Computed values

Ba2FeO3F (space group P4/nmm), (100) surface, ending in Ba2FeO3F over Ba2FeO3F | r2SCAN+U | surface relaxation Δz of the outer Fe atoms (relative to the slab center, outward positive): -0.11 Å | surface relaxation Δz of the outer Ba atoms (relative to the slab center, outward positive): -0.08 Å | surface relaxation Δz of the outer F atoms (relative to the slab center, outward positive): -0.47 Å
L10 MnPd (space group P4/mmm), neutral Pd vacancy, Pd-rich | r2SCAN meta-GGA | E_form: 2.32 eV
C8H4N4O2Pb (space group #20), (0 0 1) surface, terminated by 2 H, with O beneath, from the bulk band edges | HSE06 hybrid DFT | ionization potential (IP): 7.01 eV
C4H7ClN2Na2O4S (space group #74), nitrogen vacancy | DD-RSH-CAM | (+1/0) donor level above the valence band: 2.22 eV | (+1/0) donor level below the conduction band: 3.48 eV | (0/-1) acceptor level above the valence band: 3.91 eV | (0/-1) acceptor level below the conduction band: 1.79 eV
Sr4Ca3Mg (space group #123), (0 0 1) surface, Ca-terminated, with Sr, Ca, Sr and Ca beneath | r2SCAN meta-GGA | WF: 2.74 eV
Mn3Al10 (space group P63/mmc), neutral Al vacancy, site 6h at 0.46 0.91 0.25, Al-rich | r2SCAN meta-GGA (remark: ends as Mn on Al's site beside a vacancy of Mn) | formation energy before geometry optimization: 1.71 eV | change in total magnetization: 0.9 Bohr magnetons
CaTi2O5 (space group Pbam), Li on Ca's site | r2SCAN with HSE06 band edges (remark: further charges may be stable) | (+3/0) transition level above the valence band: 0.82 eV | (+3/0) transition level below the conduction band: 3.47 eV | (0/-1) acceptor level above the valence band: 1.09 eV | (0/-1) acceptor level below the conduction band: 3.20 eV
zinc carbodiimide (ZnCN2) (space group #122), sulfur-on-nitrogen substitution | HSE06 hybrid DFT (remark: further charges may be stable) | (+1/-1) transition level above the valence band: 2.90 eV | (+1/-1) transition level below the conduction band: 2.02 eV
zincblende zinc monoselenide, interstitial arsenic (As_i) diffusion, q=-1 | r2SCAN meta-GGA (remark: In r2SCAN, at the highest saddle, a mostly filled level lies 0.18 eV above the host's conduction edge, so with that method's gap the defect may not hold this charge there; this method missed its lab check) | Em (3D): 0.76 eV
NiScON (space group #123), (0 0 1) surface, ScN-terminated, with NiO beneath, from the bulk band edges | r2SCAN meta-GGA | electron affinity: 2.86 eV
Ba2V3O9 (space group P21), (001) surface, ending in O over BaO, from the bulk band edges | HSE06 hybrid DFT | electron affinity: 2.93 eV
FeAl2F9 (space group #164), (0001) surface, terminated by half a plane of F, with Al beneath, from the bulk band edges | r2SCAN+U | electron affinity: 7.69 eV
La2MgO4 (space group I4/mmm), (101) surface, ending in half a plane of MgO over O, from the bulk band edges | HSE06 hybrid DFT | ionization potential (IP): 5.70 eV
Ga4TiO8 (space group C2/m), F on O's site, site 4i at 0.17 0 0.22, in the growth that favours it most | r2SCAN with HSE06 band edges (remark: further charges may be stable) | defect formation energy at mid-gap: -1.42 eV
C7H7LiO4 (space group #14), hydrogen vacancy, site 4e at 0.29 0.58 0.42 | r2SCAN+rVV10 with HSE06 band edges | (0/-1) acceptor level above the valence band: 1.74 eV | (0/-1) acceptor level below the conduction band: 2.53 eV
MnCl2 (space group R-3m) | r2SCAN+U+rVV10 | exfoliation energy per unit area: 12.4 meV Å⁻² | exfoliation energy per atom: 49 meV atom⁻¹ | depth of the monolayer valence band maximum below the vacuum level: 7.32 eV | monolayer electron affinity: 3.39 eV
cubic barium dichloride (space group #225), (1 1 0) surface, BaCl2-terminated, with BaCl2 beneath, from the bulk band edges | HSE06 hybrid DFT | electron affinity: 0.59 eV
Pb2Ti4O9F2 (space group #12), (0 1 0) surface, Pb2Ti4O9F2-terminated, with Pb2Ti4O9F2 beneath | r2SCAN meta-GGA | surface energy per unit area: 0.80 J/m^2
calcium bromide iodide (CaIBr) (space group #11) | r2SCAN+rVV10 | computed energy band gap of an isolated layer: 4.57 eV | computed lowest single-layer direct bandgap: 4.60 eV | computed energy gap of an isolated layer including spin–orbit effects: 4.36 eV
vanadium trichloride (VCl3) (space group #2) | r2SCAN+U+rVV10 | geometric thickness of one layer (without vdW radii): 2.74 Å | interlayer distance in the bulk crystal: 5.77 Å | closest atomic contact between neighboring layers: 3.61 Å
Y5Ge6 (space group #65), (0 0 1) surface, Y2Ge4-terminated, with Y3Ge2 beneath | r2SCAN meta-GGA | WF: 3.97 eV
Cu2MgSiSeS3 (space group #8), silicon vacancy, in the growth that favours it most | r2SCAN with HSE06 band edges (remark: further charges may be stable) | defect formation energy at mid-gap: 3.18 eV
BaIr2O6 (space group P-31m), (0001) surface, ending in half a plane of Ba over 3 O | r2SCAN meta-GGA | WF: 2.81 eV
K3BAs2 (space group #15), (0 0 1) surface, K-terminated, with As beneath | r2SCAN+rVV10 | depth of empty surface states below the conduction band minimum: 0.33 eV | tensile surface stress τ averaged over in-plane directions: 0.2 N/m